Relaxed structures from a DFT study of Ru(Me-amd)2(CO)2 adsorbed on Al-terminated RuAl(100) precovered with 1.9 CH3CH(CH2)CH3 per nm²

They can include metastable forms and reference structures, such as a clean host or a free molecule. Learned potentials proposed many of the starting structures, and made any amorphous part.

A slab (Al72C22H45N4O2Ru55), relaxed in rev-vdW-DF2 with the first 72 atoms held:
200
Lattice="12.6974 0 0 0 12.6974 0 0 0 32.5" pbc="T T F"
Al 0 0 6
Al 4.233 0 6
Al 8.465 0 6
Al 2.116 2.116 6
Al 6.349 2.116 6
Al 10.581 2.116 6
Al 0 4.233 6
Al 4.233 4.233 6
Al 8.465 4.233 6
Al 2.116 6.349 6
Al 6.349 6.349 6
Al 10.581 6.349 6
Al 0 8.465 6
Al 4.233 8.465 6
Al 8.465 8.465 6
Al 2.116 10.581 6
Al 6.349 10.581 6
Al 10.581 10.581 6
Ru 2.116 0 7.496
Ru 6.349 0 7.496
Ru 10.581 0 7.496
Ru 0 2.116 7.496
Ru 4.233 2.116 7.496
Ru 8.465 2.116 7.496
Ru 2.116 4.233 7.496
Ru 6.349 4.233 7.496
Ru 10.581 4.233 7.496
Ru 0 6.349 7.496
Ru 4.233 6.349 7.496
Ru 8.465 6.349 7.496
Ru 2.116 8.465 7.496
Ru 6.349 8.465 7.496
Ru 10.581 8.465 7.496
Ru 0 10.581 7.496
Ru 4.233 10.581 7.496
Ru 8.465 10.581 7.496
Al 0 0 8.993
Al 4.233 0 8.993
Al 8.465 0 8.993
Al 2.116 2.116 8.993
Al 6.349 2.116 8.993
Al 10.581 2.116 8.993
Al 0 4.233 8.993
Al 4.233 4.233 8.993
Al 8.465 4.233 8.993
Al 2.116 6.349 8.993
Al 6.349 6.349 8.993
Al 10.581 6.349 8.993
Al 0 8.465 8.993
Al 4.233 8.465 8.993
Al 8.465 8.465 8.993
Al 2.116 10.581 8.993
Al 6.349 10.581 8.993
Al 10.581 10.581 8.993
Ru 2.116 0 10.489
Ru 6.349 0 10.489
Ru 10.581 0 10.489
Ru 0 2.116 10.489
Ru 4.233 2.116 10.489
Ru 8.465 2.116 10.489
Ru 2.116 4.233 10.489
Ru 6.349 4.233 10.489
Ru 10.581 4.233 10.489
Ru 0 6.349 10.489
Ru 4.233 6.349 10.489
Ru 8.465 6.349 10.489
Ru 2.116 8.465 10.489
Ru 6.349 8.465 10.489
Ru 10.581 8.465 10.489
Ru 0 10.581 10.489
Ru 4.233 10.581 10.489
Ru 8.465 10.581 10.489
Al 0.001 0.014 11.979
Al 4.224 0.005 11.972
Al 2.122 2.123 11.972
Al 6.34 2.092 11.955
Al 10.584 2.116 11.96
Al 0.017 4.223 11.992
Al 4.213 4.237 11.975
Al 8.481 4.239 11.952
Al 2.109 6.344 11.957
Al 6.354 6.349 11.97
Al 10.581 6.353 11.956
Al 0.002 8.467 11.97
Al 4.241 8.477 11.965
Al 8.45 8.465 11.971
Al 2.113 10.583 11.954
Al 6.347 10.573 11.964
Al 10.581 10.577 11.956
Al 8.471 12.692 11.955
Ru 2.083 0.009 13.52
Ru 6.347 0.019 13.515
Ru 8.432 2.119 13.505
Ru 6.336 4.177 13.45
Ru 10.615 4.232 13.513
Ru -0.001 6.327 13.524
Ru 4.241 6.379 13.473
Ru 8.451 6.363 13.515
Ru 2.151 8.466 13.532
Ru 10.557 8.466 13.542
Ru 4.228 10.553 13.526
Ru 8.468 10.559 13.519
Ru 12.688 10.611 13.528
Ru 10.609 12.695 13.515
Ru 0.001 2.121 13.555
Ru 4.27 2.152 13.555
Ru 2.122 4.234 13.556
Ru 6.32 8.442 13.568
Al 4.215 0.001 14.75
Al 10.556 2.12 14.746
Al 8.457 4.243 14.732
Al 2.134 6.346 14.749
Al 0.001 8.466 14.731
Al 2.108 10.597 14.74
Al 6.353 10.594 14.74
Al 8.477 12.69 14.735
Al 2.14 2.118 14.768
Al 6.36 6.265 14.848
Al 10.572 6.339 14.752
Al 10.578 10.588 14.786
Al 4.27 4.294 14.933
Al 8.432 8.455 14.899
Al 4.257 8.434 15.039
Al 12.684 0.028 15.074
Al 6.345 2.107 15.059
Al 0.011 4.229 15.077
C 5.538 5.841 16.623
O 4.679 4.867 16.729
H 4.899 0.3 16.945
O 8.257 8.34 16.917
H 10.931 11.162 16.918
C 6.348 1.927 17.079
C 0.11 4.202 17.108
H 10.624 5.96 17.089
N 4.254 8.533 17.125
C 12.632 12.514 17.107
H 10.076 0.831 17.214
H 1.65 9.222 17.247
H 5.338 10.343 17.217
H 7.349 1.532 17.342
H 3.643 2.462 17.32
H 0.724 3.307 17.34
H 3.58 10.579 17.327
H 0.73 5.063 17.432
C 7.276 7.822 17.413
H 0.835 11.918 17.361
H 6.295 2.94 17.512
H 10.795 3.483 17.479
H 0.087 0.802 17.588
C 4.411 9.915 17.632
C 5.263 1.048 17.714
C 11.386 11.845 17.699
H 1.065 7.67 17.89
C 3.214 7.875 17.857
C 11.533 4.16 17.967
C 1.837 8.447 18.001
C 10.3 0.158 18.061
C 4.033 1.847 18.147
C 10.881 5.538 18.082
Ru 5.74 7.165 18.054
H 9.361 12.36 18.355
H 3.223 1.187 18.499
N 3.672 6.842 18.474
H 11.569 6.256 18.561
H 12.387 10.134 18.605
H 6.616 12.246 18.552
H 7.654 4.481 18.744
H 9.946 5.515 18.664
H 4.499 9.92 18.729
H 3.011 4.916 18.848
C 5.795 0.207 18.88
H 10.632 0.79 18.901
C 11.681 10.928 18.89
H 4.296 2.54 18.964
H 1.718 8.897 19.002
H 12.257 2.607 19.322
C 2.928 5.92 19.293
H 10.763 10.447 19.268
H 5.006 12.278 19.33
C 11.799 3.607 19.373
H 1.866 6.186 19.398
C 7.043 4.67 19.641
N 6.486 5.995 19.577
H 6.194 0.869 19.667
H 6.263 3.886 19.662
H 12.134 11.506 19.712
H 12.498 4.265 19.917
H 10.871 3.531 19.967
N 5.869 8.013 20.213
H 3.396 5.888 20.29
H 7.691 4.532 20.523
C 6.359 6.847 20.602
H 6.221 10.028 20.679
C 5.66 9.156 21.06
H 4.593 9.45 21.081
C 6.749 6.458 22.004
H 7.843 6.361 22.09
H 5.975 9.001 22.107
H 6.314 5.484 22.268
H 6.415 7.194 22.743

A slab (Al72C22H45N4O2Ru55), relaxed in rev-vdW-DF2 with the first 72 atoms held:
200
Lattice="12.6974 0 0 0 12.6974 0 0 0 32.5" pbc="T T F"
Al 0 0 6
Al 4.233 0 6
Al 8.465 0 6
Al 2.116 2.116 6
Al 6.349 2.116 6
Al 10.581 2.116 6
Al 0 4.233 6
Al 4.233 4.233 6
Al 8.465 4.233 6
Al 2.116 6.349 6
Al 6.349 6.349 6
Al 10.581 6.349 6
Al 0 8.465 6
Al 4.233 8.465 6
Al 8.465 8.465 6
Al 2.116 10.581 6
Al 6.349 10.581 6
Al 10.581 10.581 6
Ru 2.116 0 7.496
Ru 6.349 0 7.496
Ru 10.581 0 7.496
Ru 0 2.116 7.496
Ru 4.233 2.116 7.496
Ru 8.465 2.116 7.496
Ru 2.116 4.233 7.496
Ru 6.349 4.233 7.496
Ru 10.581 4.233 7.496
Ru 0 6.349 7.496
Ru 4.233 6.349 7.496
Ru 8.465 6.349 7.496
Ru 2.116 8.465 7.496
Ru 6.349 8.465 7.496
Ru 10.581 8.465 7.496
Ru 0 10.581 7.496
Ru 4.233 10.581 7.496
Ru 8.465 10.581 7.496
Al 0 0 8.993
Al 4.233 0 8.993
Al 8.465 0 8.993
Al 2.116 2.116 8.993
Al 6.349 2.116 8.993
Al 10.581 2.116 8.993
Al 0 4.233 8.993
Al 4.233 4.233 8.993
Al 8.465 4.233 8.993
Al 2.116 6.349 8.993
Al 6.349 6.349 8.993
Al 10.581 6.349 8.993
Al 0 8.465 8.993
Al 4.233 8.465 8.993
Al 8.465 8.465 8.993
Al 2.116 10.581 8.993
Al 6.349 10.581 8.993
Al 10.581 10.581 8.993
Ru 2.116 0 10.489
Ru 6.349 0 10.489
Ru 10.581 0 10.489
Ru 0 2.116 10.489
Ru 4.233 2.116 10.489
Ru 8.465 2.116 10.489
Ru 2.116 4.233 10.489
Ru 6.349 4.233 10.489
Ru 10.581 4.233 10.489
Ru 0 6.349 10.489
Ru 4.233 6.349 10.489
Ru 8.465 6.349 10.489
Ru 2.116 8.465 10.489
Ru 6.349 8.465 10.489
Ru 10.581 8.465 10.489
Ru 0 10.581 10.489
Ru 4.233 10.581 10.489
Ru 8.465 10.581 10.489
Al 4.234 0.005 11.966
Al 12.694 0.012 11.959
Al 2.126 2.128 11.967
Al 6.341 2.095 11.957
Al 10.583 2.108 11.965
Al 0.015 4.227 11.982
Al 4.215 4.235 11.978
Al 8.481 4.237 11.953
Al 2.112 6.343 11.954
Al 6.352 6.349 11.97
Al 10.578 6.358 11.959
Al 4.239 8.48 11.966
Al 8.449 8.47 11.975
Al 12.695 8.464 11.963
Al 2.111 10.579 11.955
Al 6.354 10.572 11.972
Al 10.578 10.576 11.973
Al 8.468 12.688 11.956
Ru 2.116 0.011 13.494
Ru 6.348 0.019 13.504
Ru 0.003 2.149 13.546
Ru 8.44 2.118 13.506
Ru 6.337 4.178 13.454
Ru 10.61 4.229 13.52
Ru 0 6.323 13.504
Ru 4.239 6.379 13.473
Ru 8.448 6.364 13.508
Ru 2.147 8.468 13.526
Ru 4.225 10.556 13.543
Ru 8.498 10.558 13.542
Ru 12.665 10.587 13.523
Ru 10.584 12.667 13.524
Ru 4.27 2.151 13.57
Ru 2.127 4.235 13.559
Ru 6.314 8.442 13.562
Ru 10.552 8.495 13.552
Al 8.458 4.245 14.735
Al 2.13 6.35 14.745
Al 10.57 6.363 14.741
Al 12.696 8.44 14.722
Al 2.083 10.6 14.74
Al 6.372 10.594 14.736
Al 8.458 12.686 14.745
Al 0 0.021 14.77
Al 4.238 0.002 14.763
Al 2.141 2.122 14.771
Al 10.56 2.1 14.759
Al 6.354 6.266 14.85
Al 4.272 4.295 14.938
Al 8.424 8.453 14.901
Al 4.245 8.438 15.041
Al 6.357 2.11 15.054
Al 0.014 4.249 15.062
Al 10.585 10.579 15.086
C 5.522 5.86 16.633
O 4.673 4.874 16.726
O 8.195 8.296 16.91
H 4.929 0.328 16.953
C 6.393 1.947 17.074
C 12.509 4.446 17.071
N 4.18 8.552 17.115
C 10.809 10.462 17.1
H 9.355 0.096 17.23
H 11.778 5.274 17.19
H 1.568 9.249 17.243
H 11.636 9.731 17.22
H 5.254 10.367 17.22
H 7.41 1.603 17.341
H 1.027 1.978 17.298
H 11.313 2.649 17.279
H 3.494 10.596 17.305
H 11.833 12.369 17.3
C 7.208 7.826 17.436
H 3.71 2.467 17.462
H 6.296 2.968 17.482
H 0.76 4.828 17.5
C 4.325 9.935 17.623
H 9.928 9.975 17.558
C 5.342 1.043 17.73
H 0.984 7.678 17.842
C 3.133 7.886 17.829
C 12.041 3.239 17.892
C 11.141 11.727 17.9
C 1.753 8.454 17.977
Ru 5.66 7.185 18.065
C 0.518 2.318 18.218
C 9.88 12.545 18.171
C 4.145 1.835 18.252
N 3.586 6.843 18.434
H 6.717 12.193 18.434
H 3.355 1.17 18.638
H 10.095 0.797 18.687
H 4.395 9.942 18.721
C 5.928 0.155 18.831
H 0.202 1.421 18.772
H 1.264 2.853 18.828
H 7.134 4.275 18.775
H 3.004 4.901 18.833
H 9.177 11.965 18.793
H 10.428 4.267 18.939
H 1.622 8.876 18.988
H 0.126 10.914 19.03
H 4.463 2.509 19.067
C 11.307 3.647 19.174
C 2.842 5.912 19.24
C 11.858 11.409 19.218
H 1.764 6.128 19.277
H 5.156 12.223 19.304
H 8.383 5.348 19.455
H 6.383 0.783 19.615
C 7.352 4.963 19.601
N 6.374 6.024 19.611
H 10.965 2.772 19.752
H 11.974 4.241 19.821
H 11.242 10.725 19.827
H 12.05 12.314 19.818
N 5.705 8.039 20.239
H 3.256 5.928 20.261
H 7.34 4.374 20.535
C 6.281 6.916 20.619
H 5.979 10.049 20.781
H 4.34 9.423 21.041
C 5.411 9.155 21.098
C 6.821 6.598 21.987
H 7.921 6.659 21.982
H 5.643 8.978 22.162
H 6.553 5.574 22.28
H 6.447 7.286 22.752

A slab (Al72C22H45N4O2Ru55), relaxed in rev-vdW-DF2 with the first 72 atoms held:
200
Lattice="12.6974 0 0 0 12.6974 0 0 0 32.5" pbc="T T F"
Al 0 0 6
Al 4.233 0 6
Al 8.465 0 6
Al 2.116 2.116 6
Al 6.349 2.116 6
Al 10.581 2.116 6
Al 0 4.233 6
Al 4.233 4.233 6
Al 8.465 4.233 6
Al 2.116 6.349 6
Al 6.349 6.349 6
Al 10.581 6.349 6
Al 0 8.465 6
Al 4.233 8.465 6
Al 8.465 8.465 6
Al 2.116 10.581 6
Al 6.349 10.581 6
Al 10.581 10.581 6
Ru 2.116 0 7.496
Ru 6.349 0 7.496
Ru 10.581 0 7.496
Ru 0 2.116 7.496
Ru 4.233 2.116 7.496
Ru 8.465 2.116 7.496
Ru 2.116 4.233 7.496
Ru 6.349 4.233 7.496
Ru 10.581 4.233 7.496
Ru 0 6.349 7.496
Ru 4.233 6.349 7.496
Ru 8.465 6.349 7.496
Ru 2.116 8.465 7.496
Ru 6.349 8.465 7.496
Ru 10.581 8.465 7.496
Ru 0 10.581 7.496
Ru 4.233 10.581 7.496
Ru 8.465 10.581 7.496
Al 0 0 8.993
Al 4.233 0 8.993
Al 8.465 0 8.993
Al 2.116 2.116 8.993
Al 6.349 2.116 8.993
Al 10.581 2.116 8.993
Al 0 4.233 8.993
Al 4.233 4.233 8.993
Al 8.465 4.233 8.993
Al 2.116 6.349 8.993
Al 6.349 6.349 8.993
Al 10.581 6.349 8.993
Al 0 8.465 8.993
Al 4.233 8.465 8.993
Al 8.465 8.465 8.993
Al 2.116 10.581 8.993
Al 6.349 10.581 8.993
Al 10.581 10.581 8.993
Ru 2.116 0 10.489
Ru 6.349 0 10.489
Ru 10.581 0 10.489
Ru 0 2.116 10.489
Ru 4.233 2.116 10.489
Ru 8.465 2.116 10.489
Ru 2.116 4.233 10.489
Ru 6.349 4.233 10.489
Ru 10.581 4.233 10.489
Ru 0 6.349 10.489
Ru 4.233 6.349 10.489
Ru 8.465 6.349 10.489
Ru 2.116 8.465 10.489
Ru 6.349 8.465 10.489
Ru 10.581 8.465 10.489
Ru 0 10.581 10.489
Ru 4.233 10.581 10.489
Ru 8.465 10.581 10.489
Al 0.009 0.006 11.943
Al 4.235 0.003 11.948
Al 8.459 0.022 11.948
Al 2.11 2.12 11.968
Al 6.361 2.132 11.976
Al 10.575 2.134 11.968
Al 4.238 4.236 11.962
Al 8.468 4.244 11.991
Al 12.692 4.235 11.963
Al 6.354 6.339 11.996
Al 10.57 6.325 11.984
Al 2.125 6.355 11.987
Al 0.001 8.456 11.954
Al 4.242 8.461 11.963
Al 8.46 8.45 11.964
Al 2.107 10.575 11.974
Al 6.332 10.566 11.954
Al 10.601 10.579 11.955
Ru 8.485 10.598 13.422
Ru 6.37 0.005 13.499
Ru 10.564 0.016 13.452
Ru 4.247 2.115 13.522
Ru 12.661 2.127 13.533
Ru 2.117 4.263 13.53
Ru 0.026 6.341 13.526
Ru 4.239 6.354 13.527
Ru 2.117 8.466 13.524
Ru 10.553 8.477 13.495
Ru 0.009 10.571 13.504
Ru 4.185 10.581 13.504
Ru 2.122 12.675 13.52
Ru 8.485 2.09 13.555
Ru 6.354 4.246 13.558
Ru 10.583 4.187 13.576
Ru 8.434 6.39 13.598
Ru 6.388 8.437 13.551
Al 2.107 2.118 14.736
Al 12.672 8.464 14.738
Al 6.331 10.579 14.704
Al 4.25 12.685 14.744
Al 12.682 12.683 14.687
Al 0.011 4.235 14.798
Al 4.232 4.239 14.762
Al 8.46 4.227 14.787
Al 10.585 6.359 14.753
Al 4.25 8.472 14.752
Al 6.361 2.112 14.861
Al 10.617 10.627 14.865
Al 8.486 12.609 14.88
Al 10.546 1.994 15.02
Al 8.487 8.577 14.965
Al 2.136 6.389 15.056
Al 6.317 6.352 15.103
Al 2.085 10.573 15.057
C 9.226 10.676 16.325
O 8.596 9.536 16.608
O 6.633 1.587 16.834
C 7.554 0.787 16.901
H 12.1 12.61 16.884
N 10.555 1.37 16.987
C 2.223 6.252 17.081
C 6.428 6.495 17.124
C 1.861 10.427 17.067
H 3.022 0.231 17.233
H 0.509 4.927 17.157
H 1.67 9.347 17.229
H 0 1.569 17.264
H 5.077 4.081 17.325
H 3.112 5.619 17.263
H 7.182 7.29 17.294
H 12.357 7.285 17.3
C 11.873 0.851 17.431
H 7.524 4.631 17.355
H 0.912 10.924 17.351
H 10.145 4.218 17.534
H 5.479 6.91 17.521
H 2.478 7.237 17.518
Ru 8.916 12.459 17.488
H 6.348 10.173 17.57
H 3.942 10.601 17.589
C 1.026 5.661 17.835
C 6.812 5.258 17.95
C 2.965 10.884 18.03
C 10.071 2.161 18.084
H 11.541 10.057 18.124
H 11.666 3.578 18.16
C 12.694 6.733 18.196
C 2.949 12.405 18.204
C 10.575 3.548 18.299
C 5.591 4.39 18.254
H 5.754 11.626 18.438
H 11.845 0.57 18.496
C 6.44 10.77 18.505
H 1.999 0.027 18.669
H 11.8 6.306 18.68
N 7.779 11.24 18.682
H 3.772 0.066 18.845
N 9.236 1.496 18.798
H 5.857 3.467 18.793
H 2.126 4.046 18.812
H 4.865 4.954 18.862
H 0.441 7.469 18.888
N 9.941 11.178 18.929
H 8.468 6.172 19.037
C 1.452 4.875 19.081
C 11.221 10.526 19.075
C 8.791 10.575 19.236
H 10.323 3.946 19.29
C 7.528 5.639 19.251
H 8.851 8.452 19.348
H 2.938 9.104 19.297
H 6.105 10.126 19.335
C 2.858 10.198 19.398
H 12.002 11.246 19.365
H 0.59 4.456 19.628
H 7.507 2.131 19.774
H 1.998 5.537 19.775
H 6.891 6.311 19.85
H 11.201 9.734 19.842
H 7.764 4.758 19.871
H 1.881 10.42 19.861
C 8.567 1.93 19.999
C 8.651 9.306 20.014
H 3.644 10.537 20.094
H 9.012 2.83 20.447
H 7.635 9.19 20.409
H 8.599 1.105 20.726
H 9.359 9.264 20.852

A slab (Al72C22H45N4O2Ru55), relaxed in rev-vdW-DF2 with the first 72 atoms held:
200
Lattice="12.6974 0 0 0 12.6974 0 0 0 32.5" pbc="T T F"
Al 0 0 6
Al 4.233 0 6
Al 8.465 0 6
Al 2.116 2.116 6
Al 6.349 2.116 6
Al 10.581 2.116 6
Al 0 4.233 6
Al 4.233 4.233 6
Al 8.465 4.233 6
Al 2.116 6.349 6
Al 6.349 6.349 6
Al 10.581 6.349 6
Al 0 8.465 6
Al 4.233 8.465 6
Al 8.465 8.465 6
Al 2.116 10.581 6
Al 6.349 10.581 6
Al 10.581 10.581 6
Ru 2.116 0 7.496
Ru 6.349 0 7.496
Ru 10.581 0 7.496
Ru 0 2.116 7.496
Ru 4.233 2.116 7.496
Ru 8.465 2.116 7.496
Ru 2.116 4.233 7.496
Ru 6.349 4.233 7.496
Ru 10.581 4.233 7.496
Ru 0 6.349 7.496
Ru 4.233 6.349 7.496
Ru 8.465 6.349 7.496
Ru 2.116 8.465 7.496
Ru 6.349 8.465 7.496
Ru 10.581 8.465 7.496
Ru 0 10.581 7.496
Ru 4.233 10.581 7.496
Ru 8.465 10.581 7.496
Al 0 0 8.993
Al 4.233 0 8.993
Al 8.465 0 8.993
Al 2.116 2.116 8.993
Al 6.349 2.116 8.993
Al 10.581 2.116 8.993
Al 0 4.233 8.993
Al 4.233 4.233 8.993
Al 8.465 4.233 8.993
Al 2.116 6.349 8.993
Al 6.349 6.349 8.993
Al 10.581 6.349 8.993
Al 0 8.465 8.993
Al 4.233 8.465 8.993
Al 8.465 8.465 8.993
Al 2.116 10.581 8.993
Al 6.349 10.581 8.993
Al 10.581 10.581 8.993
Ru 2.116 0 10.489
Ru 6.349 0 10.489
Ru 10.581 0 10.489
Ru 0 2.116 10.489
Ru 4.233 2.116 10.489
Ru 8.465 2.116 10.489
Ru 2.116 4.233 10.489
Ru 6.349 4.233 10.489
Ru 10.581 4.233 10.489
Ru 0 6.349 10.489
Ru 4.233 6.349 10.489
Ru 8.465 6.349 10.489
Ru 2.116 8.465 10.489
Ru 6.349 8.465 10.489
Ru 10.581 8.465 10.489
Ru 0 10.581 10.489
Ru 4.233 10.581 10.489
Ru 8.465 10.581 10.489
Al 6.346 2.091 11.942
Al 4.233 -0.001 11.97
Al 12.688 0.011 11.988
Al 2.116 2.123 11.962
Al 10.585 2.111 11.957
Al 0.018 4.229 11.988
Al 4.206 4.238 11.97
Al 8.487 4.231 11.953
Al 2.109 6.345 11.96
Al 6.353 6.362 11.96
Al 10.579 6.351 11.954
Al 0.004 8.467 11.969
Al 4.237 8.474 11.967
Al 8.448 8.472 11.979
Al 2.114 10.581 11.956
Al 6.349 10.571 11.966
Al 10.579 10.581 11.959
Al 8.47 12.688 11.982
Ru 6.339 4.214 13.421
Ru 2.085 0.007 13.519
Ru 6.377 -0.001 13.532
Ru 0.001 2.126 13.53
Ru 4.24 2.146 13.534
Ru 8.464 2.083 13.514
Ru 10.614 4.231 13.51
Ru -0.001 6.326 13.525
Ru 4.238 6.371 13.48
Ru 8.448 6.36 13.526
Ru 2.151 8.469 13.537
Ru 10.556 8.462 13.527
Ru 4.226 10.549 13.53
Ru 8.466 10.59 13.534
Ru 12.694 10.615 13.528
Ru 10.578 12.696 13.531
Ru 2.119 4.235 13.565
Ru 6.318 8.436 13.561
Al 8.459 4.223 14.722
Al -0.001 8.467 14.727
Al 6.352 10.569 14.743
Al 4.23 12.695 14.723
Al 2.115 2.119 14.764
Al 6.357 2.139 14.758
Al 10.58 2.119 14.751
Al 2.132 6.348 14.753
Al 10.57 6.338 14.751
Al 2.108 10.601 14.761
Al 10.579 10.583 14.763
Al 4.268 4.275 14.928
Al 6.354 6.279 14.852
Al 8.433 8.477 14.89
Al 4.256 8.425 15.043
Al 12.677 0.042 15.064
Al 0.004 4.231 15.076
Al 8.468 12.684 15.078
C 5.541 5.778 16.605
O 4.716 4.773 16.724
O 8.257 8.321 16.915
C 8.602 -0.001 17.102
C 0.058 4.18 17.108
H 10.796 6.143 17.084
N 4.264 8.488 17.122
C 12.578 12.664 17.094
H 5.833 0.038 17.222
H 2.448 1.065 17.169
H 9.657 0.275 17.297
H 0.602 3.245 17.346
H 1.647 9.161 17.257
H 5.388 10.267 17.269
H 1.618 11.4 17.298
H 11.735 11.974 17.298
H 7.559 1.874 17.43
H 10.68 3.624 17.419
C 7.29 7.766 17.397
H 3.633 10.543 17.364
H 12.244 0.949 17.485
H 0.731 4.993 17.452
H 8.513 11.652 17.47
C 4.445 9.856 17.662
H 1.081 7.572 17.824
C 3.223 7.818 17.844
C 11.461 4.226 17.938
C 1.101 12.194 17.894
C 7.702 0.902 17.96
Ru 5.747 7.095 18.025
C 1.834 8.36 17.983
C 2.117 0.615 18.122
C 10.926 5.652 18.07
C 6.319 0.286 18.182
N 3.69 6.785 18.454
H 3.02 0.253 18.641
H 9.95 5.694 18.578
H 11.637 6.282 18.633
H 5.65 0.967 18.734
H 1.672 1.421 18.731
H 6.362 3.928 18.793
H 3.052 4.849 18.821
H 4.519 9.832 18.762
H 6.413 12.049 18.763
H 1.684 8.767 18.997
H 0.013 10.726 19.093
H 9.312 1.735 19.181
H 8.001 4.503 19.182
C 0.709 11.566 19.237
C 8.352 1.212 19.314
H 11.955 2.568 19.275
C 11.646 3.623 19.337
C 2.956 5.851 19.269
H 1.891 6.106 19.37
C 6.941 4.534 19.507
N 6.415 5.872 19.53
H 1.589 11.202 19.796
H 8.558 0.272 19.853
H 10.719 3.671 19.932
H 12.431 4.171 19.887
H 0.198 12.314 19.866
H 7.705 1.834 19.954
N 6.015 7.942 20.199
H 3.422 5.821 20.266
H 6.876 4.041 20.491
C 6.471 6.747 20.544
H 5.755 9.975 20.592
C 6.089 9.063 21.108
H 7.116 9.258 21.471
C 7.015 6.42 21.905
H 8.022 6.855 22.021
H 5.44 8.941 21.998
H 7.096 5.34 22.072
H 6.383 6.853 22.693
